{"formula": "rock-salt TiC", "xc": "RPA on RPBE's orbitals, for r2SCAN+rVV10's lowest face", "surface energy by the RPA [J/m²]": 2.04}
{"formula": "Be2GeSiN4", "sg": "I-4, No. 82", "xc": "RPA on RPBE's orbitals, for r2SCAN's lowest face", "surface energy by the RPA [J/m²]": 2.63}
{"formula": "IrNiSi", "sg": "F-43m, No. 216", "xc": "RPA on RPBE's orbitals, for r2SCAN's lowest face", "surface energy by the RPA [J/m²]": 2.27}
{"formula": "Ni2B", "sg": "I4/mcm", "xc": "RPA on RPBE's orbitals, for r2SCAN's lowest face", "surface energy by the RPA [J/m²]": 2.52}
{"formula": "ScB12", "sg": "Fm-3m", "xc": "RPA on RPBE's orbitals, for r2SCAN+rVV10's lowest face", "surface energy by the RPA [J/m²]": 2.68}
{"formula": "Ti2CN", "sg": "R-3m, No. 166", "xc": "RPA on RPBE's orbitals, for r2SCAN's lowest face", "surface energy by the RPA [J/m²]": 1.81}
{"formula": "TcMoTi", "sg": "Cmcm, No. 63", "xc": "RPA on RPBE's orbitals, for r2SCAN+rVV10's lowest face", "surface energy by the RPA [J/m²]": 3.09}
{"formula": "3R-AlCuO2", "xc": "RPA on RPBE's orbitals, for r2SCAN's lowest face", "surface energy by the RPA [J/m²]": 1.07}
{"formula": "CrB-type VB", "xc": "RPA on RPBE's orbitals, for r2SCAN's lowest face", "surface energy by the RPA [J/m²]": 3.63}
{"formula": "PtTa", "sg": "P4/mmm, No. 123", "xc": "RPA on RPBE's orbitals, for r2SCAN's lowest face", "surface energy by the RPA [J/m²]": 2.71}
{"formula": "Bi2LuO4I", "sg": "P4/mmm, No. 123", "xc": "RPA on RPBE's orbitals, for r2SCAN's lowest face", "surface energy by the RPA [J/m²]": 0.40}
{"formula": "HoB", "sg": "Cmcm", "xc": "RPA on RPBE's orbitals, for r2SCAN+D4's lowest face", "surface energy by the RPA [J/m²]": 0.93}
{"formula": "zinc-blende AlP", "xc": "RPA on RPBE's orbitals, for r2SCAN+rVV10's lowest face", "surface energy by the RPA [J/m²]": 1.14}
{"formula": "MgLa3N", "sg": "Pm-3m, No. 221", "xc": "RPA on RPBE's orbitals, for r2SCAN+rVV10's lowest face", "surface energy by the RPA [J/m²]": 0.88}
{"formula": "Al3ZnHf2", "sg": "R-3m, No. 166", "xc": "RPA on RPBE's orbitals, for r2SCAN's lowest face", "surface energy by the RPA [J/m²]": 1.82}
{"formula": "Ti3NbTl2C2", "sg": "P3m1", "xc": "RPA on RPBE's orbitals, for r2SCAN+rVV10's lowest face", "surface energy by the RPA [J/m²]": 1.95}